{"compound": "Sr2MoTiO6", "space_group": "P4/mmm", "method": "PET-OMat-S (machine-learned potential)", "volume [Å³/atom]": 13}